Calculated properties

| formula | space group | case | method | remark | result |
|---|---|---|---|---|---|
| Ru | Fm3̄m | under uniaxial strain perpendicular to (110), in-plane lattice parameters fixed | r²SCAN | run without spin, though a magnetic state lies lower at the highest stress; past the first instability in r2SCAN | true axial stress σ_t under 24% tensile strain 53.4 GPa; true axial stress σ_t under 27% tensile strain 52.0 GPa |
| In-Ga-Zn oxide (amorphous, 1:4:1 metal atomic ratio) | - | O atom (bonded to 2 Ga and 1 Zn at 1.86 to 1.97 Å), quenched structure 7, no defects | r2SCAN with semicore states | such values missed their lab check; a learned potential made the glass | ¹⁷O quadrupolar coupling constant C_Q 4.07 MHz |
| clean wz-ZnO(101̄0) surface | - | ordered monolayer of the thiol C6H6S (R-SH → RS* + H*, R = phenyl, H* on a surface anion) | BEEF-vdW on rev-vdW-DF2 geometries | this kind of calculation missed its lab check | coverage Γ of lowest E per molecule (tested at 2.39, 2.98 and 3.98) 2.98 molecules/nm² |
| a-MgSiO₃ | - | reaction Mg-O + NH3 → Mg-NH2 + H-O of one molecule with one Mg-O bond, site: one bond selected for low TS energy, length: 1.91 Å, attacked Mg neighbours: 5 O, leaving O neighbours: 1 Si + 2 Mg, angles to the bond at O: 88°, 170° | transition-state theory on r2SCAN+rVV10 | not checked against measurements; a learned potential made the glass; other bonds change too; the search is unsure in glasses with a metal; the attacked bond doesn't fully break; no tunnelling or back reaction | log10 of the reaction rate per bond in s⁻¹ at 400 °C, in equilibrium with the gas at 1 bar 4.2; log10 of the reaction rate per bond in s⁻¹ at 900 °C, in equilibrium with the gas at 1 bar 5.0 |
| gallium zinc oxide (amorphous, 2 Ga per 1 Zn) | - | Zn atom (bonded to 4 O at 1.95 to 2.03 Å), quenched structure 5, no defects | r2SCAN with semicore states | such values missed their lab check; a learned potential made the glass | electric quadrupole interaction constant C_Q(⁶⁷Zn) 29.0 MHz |
| SiO₂(101) (α-cristobalite, 4.9 single silanols/nm²) | - | reaction O-GaEt2* + H2 → O-GaHEt* + C2H6 (co-reactant's ligand exchange; following O-H* + GaEt3 → O-GaEt2* + C2H6; the grafted Ga is bonded to one O and one OH of the surface), calculated in a cell of 1.63 square nanometers | HSE06-D3(BJ)//r2SCAN+rVV10 | not checked against measurements | E(pre-reaction complex) − E(surface) − E(gas-phase reactant) -0.09 eV; E_rxn (non-interacting reactants to non-interacting products) -0.43 eV; pre-desorption reaction energy E_rxn (vs. separated reactants) -0.72 eV; desorption energy of the gas-phase product 0.28 eV |
| a-TiSi₂O₆ | - | one Ne atom, most stable site in a single supercell, center 2.75 Å from the nearest unperturbed host atom, shortest guest–host distance d(Ne–O) = 2.86 Å, static | r2SCAN+rVV10 | a learned potential made the glass; bonds of the glass change; counted from a lower form of the glass | highest harmonic frequency of the guest (host atoms fixed) 120 cm-1; 2nd highest harmonic frequency of the guest (host atoms fixed) 60 cm-1; 3rd highest harmonic vibrational wavenumber of the guest in the rigid glass 40 cm-1 |
| HfO₂(1̄11) (monoclinic, clean surface) | - | one impact of a neutral 25 eV Kr atom, incidence ⊥ surface, O 0.80 Å off the incident axis at depth 1.2 Å, Hf 1.59 Å off it at depth 1.2 Å, slab T = 0 K, depth from the top host atom (+ below, − above) | r2SCAN molecular dynamics | one trajectory, not a mean | projectile depth at 1.3 fs -3.05 angstrom; projectile depth at 9.8 fs -2.40 angstrom; projectile depth at 18.4 fs -1.75 angstrom; projectile depth at 27 fs -1.11 angstrom; projectile depth at 35.7 fs -0.50 angstrom; projectile depth at 47.2 fs 0.10 angstrom |
| H-modified monolayer MoS₂ (8.6 H/nm²) | - | recoil ejection of H2S from the surface, recoil group: whole H₂S, direction: outward normal, surface attachment: 1 S-Mo bond, depth of group's S below highest atom: 0.66 Å, cell: 1.40 nm², temperature: 0 K | r2SCAN+rVV10 on r2SCAN geometries | not checked against measurements | unrelaxed removal energy of neutral H₂S (all atoms fixed) 0.68 eV |
| an extra Ar atom in amorphous MoN | - | in one cell, at the most stable site, with nearby atoms Mo 2.82, Mo 2.86, N 2.92, N 2.96, N 3.10, N 3.21, N 3.23, Mo 3.31, Mo 3.35, Mo 3.39, Mo 3.43 Å away | r²SCAN | a most stable site has a host atom moved to another place, and a lower one may have been missed; a learned potential made the glass | Bader effective charge of Ar -0.06 e; est. partial vol. of Ar 17.2 Å^3; maximum atomic displacement in the host (occurring for N) 3.03 angstrom |
| the reaction CCHCHCHCHC* → CCHCHCHCC* + H* on Ir(111) precovered with 3.9 N per nm² | - | 1.03 nm² cell | RPBE//rev-vdW-DF2 | - | reverse barrier referenced to the products adsorbed separately 1.18 eV; TS energy shift, covered minus clean surface, gas-referenced 1.05 eV |
| gaseous MoF5(OH) | - | name: pentafluoro(hydroxo)molybdenum | binary-encounter-Bethe (BEB) theory on G0W0 levels//ωB97X-D3(BJ) | not checked against measurements | total electron-impact ionization cross section at 200 eV 10.9 Å²; total electron-impact ionization cross section at 500 eV 7.21 Å²; total electron-impact ionization cross section at 1000 eV 4.60 Å² |
| short-circuited Pt(111)/wurtzite Al₀.₆₇Sc₀.₃₃N(0001)/Pt(111) capacitor | - | 8 cation planes thick, ordered alloy with zigzag chains of the rarer cation, fcc Pt strained to fit the film, abrupt single-domain model, polarized from bottom to top, with one added H atom in the layer of cation plane 6 from the bottom, one per 55 Å², neutral cell, planes counted from the interface that the polarization points away from | r2SCAN+rVV10 | not checked against measurements | band shift ΔE in cation layer 7 (defective minus pristine, Fermi levels aligned) -0.48 eV; band shift ΔE in cation layer 8 (defective minus pristine, Fermi levels aligned) -0.22 eV |
| vacant O site with NH introduced, near the interface of amorphous HfO₂ on amorphous SiO₂ | - | 1.2 Å deep in a-HfO₂, measured from interface 1 | r²SCAN | one site in one model; a metastable level in HSE06; the passivant doesn't stay bonded at the defect; includes a wider rearrangement of the stack; its depth differs with its charge; the same calculation in HSE06 missed its lab check | (+2/+1) charge transition level above the VBM of amorphous HfO₂ 1.58 eV |
| atomic Cu adsorbed on Al-terminated θ-CuAl2(001) precovered with 6.8 I per nm² | - | 1.46 nm² cell | rev-vdW-DF2 | this method missed its lab check on clean surfaces; the surface itself rearranges; an adsorbed atom has sunk below the surface; an adsorbed state may be short-lived | formation energy against Cu(s) -0.18 eV; change in E_ads with respect to the pristine surface (positive = less strongly bound) -0.57 eV |
| water attack on the SiN_x model cluster Si(NH₂)₂(OH)-NHSiH₃ in the aqueous phase with rupture of the Si–N bond | - | neat H₂O, associative path, 4 added explicit H₂O | LC-ωPBE-D3(BJ)/SMD//B3LYP-D4 | this method missed its lab check | ΔG of the reactant complex vs. separated reactants (25 °C) 12.4 kJ/mol; Gibbs energy of activation Δ‡G for TS1 measured from the isolated reactants (formation of the Si-O bond, 25 °C) 55.5 kJ/mol; G(first intermediate, adduct) − G(separated reactants) at 25 °C 51.4 kJ/mol; ΔG(TS2, 2 H transfers) vs. separated reactants at 25 °C 49.2 kJ/mol; second-intermediate free energy referenced to the free reactants (adduct, 25 °C) -6.1 kJ/mol; ΔG(separated reactants → H-transfer TS3) at 25 °C 31.4 kJ/mol |
| rutile SnO2 | P42/mnm | Fe on Sn's site, charge -1, 5 unpaired electrons, no free-carrier scattering, 1e20 defects/cm³, averaged over directions | HSE06 (partly with r2SCAN force constants) + T-matrix and Boltzmann transport | the same calculation in r2SCAN missed its lab check on dopants that give free carriers; the defect's scattering is probably a little low; leaves out scattering by the defect's spin or reorientation | κ_L reduction at 300 K 8.0 %; excess thermal resistivity at 300 K 1.8 m K/kW |
| alpha-Al₂O₃ | - | point defect Re(Al), charge +1, spin 3/2, about C3 symmetry, nucleus: O with 3 Al at 1.86 to 2.01 Å and 1 Re at 1.98 Å, 1.98 Å from the atom with the most spin, mean of 3 alike | r2SCAN on HSE06 geometries | in a test radical the isotropic part was over 25% off the all-electron value | isotropic ¹⁷O HFCC -6.22 MHz; anisotropic part b of the ¹⁷O hyperfine interaction (A∥ = a_iso + 2b) 3.09 MHz |
| hydroxylated hexagonal La₂O₃(0001) at a coverage of 10.0 OH per nm² | - | band of the Hf-O stretch of O bonded to Hf and three La (mixed with the La-O stretch of O bonded to Hf and three La; one mode per cell) at the reacting site after the step O-H* + HfCl4 → O-HfCl3* + HCl, cell covering 1.2 square nanometres | rev-vdW-DF2 | not checked against measurements; one of several forms of this termination; the product may have lower forms | surface-normal component of the infrared intensity per cell 37 km/mol |
| gallium zinc oxide (amorphous, 1 Ga per 2 Zn) | - | Ga atom (bonded to 4 O at 1.81 to 1.97 Å), quenched structure 3, no defects | LAK on r2SCAN geometries | such values missed their lab check; a learned potential made the glass | ⁷¹Ga quadrupole coupling C_Q (eQV_zz/h) 25.4 MHz |
| reactant complex (RC) of the oxidative addition CuI(g) + H₂O(g) → CuH(OH)I(g) | - | in the singlet electronic state | ωB97X-D3(BJ) | - | relative entropy at 298 K and 1 bar (vs. separated reactants) -122.0 J/(mol K); Σq_Hirshfeld (atoms of reactant 1) -0.20 e |
| AlTi₂N | P6₃/mmc | vacancy-assisted chromium migration, substitutional on the Al site, paired with V_Al | r²SCAN | this method missed its lab check; diffusion in real samples may be far faster | E_a for diffusion, equilibrium c_v, vs. bulk Al 4.13 eV |
| the reaction Zr(CH2)(CH3)* → Zr(CH3)* + CH2* on Al-terminated D023-ZrAl3(110) | - | - | harmonic transition-state theory on rev-vdW-DF2 | this method missed its lab check on barriers; the saddle has no imaginary mode on a rigid slab | log10 of the rate constant of the forward reaction in s⁻¹ at 200 °C 3.2; log10 of the rate constant of the forward reaction in s⁻¹ at 300 °C 4.9; log10 of the rate constant of the forward reaction in s⁻¹ at 400 °C 6.1; lg(k_rev/s⁻¹) at 300 °C, site-normalised, unit coverages 4.8 |
| amorphous In-Ga oxide (In:Ga = 2:1) | - | In atom (bonded to 6 O; 3.90 Å from the defect) at an O vacancy (charge 0; the missing O was bonded to 1 In and 2 Ga; nearest metals Ga at 1.5 Å, In at 2.1 Å, Ga at 2.1 Å, In at 3.0 Å and In at 3.5 Å) | r²SCAN | such values missed their lab check, which had only other elements; a learned potential made the glass | QCC C_Q for In-115 -121 MHz; EFG tensor asymmetry 0.30 |